Computed values

formula  space group  case  functional  remark  result  observed
Hf₃Zr₃C₂P₂  Cm  -  hybrid DFT (HSE06)  -  calculated Eg 0.00 eV  -
La₂Pd₂Cu  Immm  (100) slab, 9.1 Å film  DFT-PBEsol  -  mean density of states in a window of roughly ±0.2 eV centred on EF 0.881 states/eV per atom  -
CoTcCl₆  P-31m  neutral Tc self-interstitial (Tcᵢ), 24-atom cell  r²SCAN+rVV10  doubtful  total magnetization of the cell 11 μ_B  -
InAl₅  P4/mmm  (110) slab, 6.3 Å film  HSE03  -  calculated Eg 0.00 eV  -
Au  R-3m  -  DFT (r2SCAN)  -  lattice parameter along the a axis 2.890 Å; c 21.85 Å; volumetric mass density 18.63 g/cm³; average nearest-neighbor distance ⟨dNN⟩ 2.890 Å; separation of the closest pair of atoms 2.890 Å  Au (Fm-3m): density = 19.3 g/cm³ (pure)
hexagonal MnCoGe  P6₃/mmc  Fe-on-Mn substitution (Fe_Mn), 16.7% Fe  hybrid DFT (HSE06)  -  mean density of states in a window of roughly ±0.4 eV centred on EF 0.319 states/eV per atom; spin polarisation near the Fermi level -17.88 %; total magnetization of the cell 27.49 μ_B; largest atomic spin magnetic moment 3.984 μ_B  -
In₂GaP₂Sb  Imm2  (010) slab, 18.8 Å film  mBEEF  -  CBM depth below vacuum 4.03 eV  -
Ge₃N₄ (germanium nitride)  -  thin film exposing the (0001) face, about 8 Å thick  MS2  -  E_vac − E_VBM 6.12 eV  -